GFN1-xTB (tight binding) gives Cu2IBr [P-4m2] an energy of mixing ΔE_mix (reference states: CuBr and CuI, both in space group F-43m) of 4.564 meV/atom.